| formula | case | functional | remark | result |
|---|---|---|---|---|
| the aqueous oxidation of the Ge-Si bond of GeH(SiH3)(OH)-SiH3 (a cluster model of SiGe) by HO2⁻ | 3 further explicit waters, etchant at 1 mol/L, multistep oxidation | ωB97M-V/SMD//B3LYP-D4 | this method missed its lab check; the vibrations don't confirm a saddle | electronic energy of the first transition state (Si-O bond formation) relative to the separated reactants -35.4 kJ mol⁻¹ |
| the aqueous cleavage of the Si-N bond of Si(NHSiH3)2F-NHSiH3 (a cluster model of silicon nitride) by water (helped by H3PO4) | 3 further explicit waters, etchant at 1 mol/L, associative path | ωB97M-V/SMD//B3LYP-D4 | this method missed its lab check; the vibrations don't confirm a saddle | electronic energy of the first transition state (Si-O bond formation) relative to the separated reactants -24.7 kJ mol⁻¹ |
| the aqueous cleavage of the Ge-O bond of GeH2(GeH3)-OH (a cluster model of germanium) by HF2⁻ | 3 further explicit waters, etchant at 1 mol/L, associative path | ωB97M-V/SMD//B3LYP-D4 | this method missed its lab check; no saddle was found, so a constrained structure stands in for it | electronic energy of TS1 (Ge–F bond formation and H transfer) relative to the separated reactants 2.4 kJ mol⁻¹; E_el(TS2, Ge–O cleavage) − E_el(separated reactants) -28.4 kJ mol⁻¹ |
| aqueous cleavage of the Si-Si bond of Si(OSiH3)2(SiH3)-SiH3 (a cluster model of silicon under its native oxide) by F⁻ | 3 further explicit waters, etchant at 1 mol/L, associative path | ωB97M-V/SMD//B3LYP-D4 | this method missed its lab check; no saddle was found, so a constrained structure stands in for it | electronic energy of the first transition state (Si-F bond formation) relative to the separated reactants 14.7 kJ mol⁻¹ |
| SiF3-Si(SiH3)3 + HO2⁻ reaction in water (Si–Si bond oxidation, silicon cluster model) | 3 further explicit waters, etchant at 1 mol/L, multistep oxidation | ωB97M-V/SMD//B3LYP-D4 | this method missed its lab check; no saddle was found, so a constrained structure stands in for it | electronic energy of the first transition state (Si-O bond formation) relative to the separated reactants -39.5 kJ mol⁻¹ |
| the aqueous oxidation of the Si-Si bond of SiHF-Si on an edge of a ten-atom cage cut from silicon and capped with H, as on a (100) face (a cluster model of silicon) by HO2⁻ | 3 further explicit waters, etchant at 1 mol/L, multistep oxidation | ωB97M-V/SMD//B3LYP-D4 | this method missed its lab check; no saddle was found, so a constrained structure stands in for it | electronic energy of the first transition state (Si-O bond formation) relative to the separated reactants -29.0 kJ mol⁻¹ |
| aqueous reaction [BF2(OH)-OH]⁻ + HF (B-O bond cleavage) | 3 further explicit waters, etchant at 1 mol/L, dissociative path | ωB97M-V/SMD//B3LYP-D4 | this method missed its lab check; no saddle was found, so a constrained structure stands in for it | electronic energy of the first transition state relative to the separated reactants (B-O breaks) 9.5 kJ/mol; TS2 electronic energy referenced to the free reactants (B-F bond-forming step) 20.0 kJ mol⁻¹ |
| aqueous-phase Ge–Si bond scission in the SiGe model cluster GeH2(SiH3)-SiH3 by H2O with the assistance of ethylenediamine (EDA) | 3 further explicit waters, etchant at 1 mol/L, direct path with no adduct | ωB97M-V/SMD//B3LYP-D4 | this method missed its lab check; no saddle was found, so a constrained structure stands in for it | electronic energy of the first transition state relative to the separated reactants (Ge-O forms and Ge-Si breaks) 85.8 kJ/mol |
| the aqueous oxidation of the Si-H bond of Si(OH)F2-H by HO2⁻ | 3 further explicit waters, etchant at 1 mol/L, multistep oxidation | ωB97M-V/SMD//B3LYP-D4 | this method missed its lab check; the vibrations don't confirm a saddle | electronic energy of the first transition state (Si-O bond formation) relative to the separated reactants -30.9 kJ mol⁻¹ |
| the aqueous cleavage of the Ge-H bond of GeH(SiH3)F-H (a cluster model of SiGe) by water | 3 further explicit waters, in pure water, associative path | ωB97M-V/SMD//B3LYP-D4 | this method missed its lab check; no saddle was found, so a constrained structure stands in for it | electronic energy of the first transition state (Ge-O bond formation) relative to the separated reactants -16.4 kJ mol⁻¹ |
| aqueous cleavage of the As-O bond of As(OH)2-OAs(OH)2 (a cluster model of the native oxide of a III-V compound of As) by F⁻ | 3 further explicit waters, etchant at 1 mol/L, associative path | ωB97M-V/SMD//B3LYP-D4 | this method missed its lab check; the vibrations don't confirm a saddle | electronic energy of the first transition state (As-F bond formation) relative to the separated reactants -17.8 kJ mol⁻¹ |
| cleavage of the germanium–hydrogen bond by aqueous F⁻ in germanium modeled as a Ge(GeH3)2(OH)–H cluster | 3 further explicit waters, etchant at 1 mol/L, direct path with no adduct | ωB97M-V/SMD//B3LYP-D4 | this method missed its lab check; no saddle was found, so a constrained structure stands in for it | electronic energy of the first transition state relative to the separated reactants (Ge-F forms and Ge-H breaks) 83.7 kJ/mol |
| the aqueous cleavage of the Si-P bond of SiH2(OH)-PH2 (a cluster model of phosphorus-doped silicon) by HF2⁻ | 3 further explicit waters, etchant at 1 mol/L, associative path | ωB97M-V/SMD//B3LYP-D4 | this method missed its lab check; no saddle was found, so a constrained structure stands in for it | electronic energy of the first transition state (Si-F bond formation) relative to the separated reactants -0.9 kJ mol⁻¹ |
| aqueous oxidation of the Si-Si bond of Si(OSiH3)2(SiH3)-SiH3 (a cluster model of silicon under its native oxide) by HO2⁻ | 3 further explicit waters, etchant at 1 mol/L, multistep oxidation | ωB97M-V/SMD//B3LYP-D4 | this method missed its lab check; no saddle was found, so a constrained structure stands in for it | electronic energy of the first transition state (Si-O bond formation) relative to the separated reactants -42.2 kJ mol⁻¹ |
| aqueous cleavage of the Si-O bond of SiF2-O in the ring SiF2O(SiH2O) (a cluster model of strained SiO2) by acid hydrolysis with H3O⁺ | 3 further explicit waters, etchant at 1 mol/L, associative path | ωB97M-V/SMD//B3LYP-D4 | this method missed its lab check; no saddle was found, so a constrained structure stands in for it; probably too high, as the hydronium must stay beside the bond | electronic energy of the first transition state (Si-O bond formation) relative to the separated reactants -19.5 kJ mol⁻¹ |
| oxidative reaction between the HO2⁻ ion and the Ge–H bond of GeH(SiH3)(OH)–H (model cluster for SiGe) in aqueous medium | 3 further explicit waters, etchant at 1 mol/L, multistep oxidation | ωB97M-V/SMD//B3LYP-D4 | this method missed its lab check; no saddle was found, so a constrained structure stands in for it | electronic energy of the first transition state (Ge-O bond formation) relative to the separated reactants -28.0 kJ mol⁻¹ |
| aqueous cleavage of the Hf-N bond of Hf(NH2)3-NHHf(NH2)3 (a cluster model of a nitrogen-rich nitride of Hf) by HCl | 3 further explicit waters, etchant at 1 mol/L, its parts already together, a path on which the metal first binds the new group | ωB97M-V/SMD//B3LYP-D4 | this method missed its lab check; the vibrations don't confirm a saddle; includes the metal's uptake of water; the metal may hold too few waters; forms with a further bridge, which can be much lower, were left out | electronic energy of the first transition state (Hf-Cl bond formation) relative to the separated reactants -532.9 kJ mol⁻¹ |
| Si–O bond cleavage in SiF3-OB(OH)2 (a borosilicate glass cluster model) by HF2⁻ in aqueous solution | 3 further explicit waters, etchant at 1 mol/L, associative path | ωB97M-V/SMD//B3LYP-D4 | this method missed its lab check; no saddle was found, so a constrained structure stands in for it | electronic energy of the first transition state (Si-F bond formation) relative to the separated reactants -38.2 kJ mol⁻¹ |
| the aqueous cleavage of the Si-Cl bond of SiH(SiH3)2-Cl (a cluster model of silicon after a halogen's etch) by F⁻ | 3 further explicit waters, etchant at 1 mol/L, associative path | ωB97M-V/SMD//B3LYP-D4 | this method missed its lab check; no saddle was found, so a constrained structure stands in for it | electronic energy of the first transition state (Si-F bond formation) relative to the separated reactants -28.0 kJ mol⁻¹; E_el(TS2, Si–Cl cleavage) − E_el(separated reactants) -64.1 kJ mol⁻¹ |
| the aqueous cleavage of the Si-O bond of SiF3-OSi(OH)3 (a cluster model of SiO2) by water (helped by H3PO4) | 3 further explicit waters, etchant at 1 mol/L, associative path | ωB97M-V/SMD//B3LYP-D4 | this method missed its lab check; no saddle was found, so a constrained structure stands in for it | electronic energy of the first transition state (Si-O bond formation) relative to the separated reactants -45.3 kJ mol⁻¹ |
| cleavage of the Ga–As bond by H3PO4 in water for the Ga(OH)2(H2O)-AsH2 cluster model of GaAs | 1 further explicit water, etchant at 1 mol/L, a path on which the metal first binds the new group | ωB97M-V/SMD//B3LYP-D4 | this method missed its lab check; includes the metal's uptake of water; the metal may hold too few waters | electronic energy of the first transition state (Ga-O bond formation) relative to the separated reactants -60.6 kJ mol⁻¹; electronic energy ΔE of intermediate 1 (bond unbroken, new ligand other than H₂O on the metal centre) with respect to the free reactants -114.1 kJ mol⁻¹; electronic energy of the second saddle point (2 H transferred) relative to the separated-reactant asymptote -26.1 kJ mol⁻¹; electronic energy change from separated reactants to the second intermediate, in which the metal has gained a ligand other than water and the bond is still intact -68.2 kJ mol⁻¹; electronic energy of the third transition state (Ga–As bond breaking) with respect to the separated reactants -78.7 kJ mol⁻¹; relative electronic energy of the product complex (separated reactants set to zero) -85.5 kJ mol⁻¹ |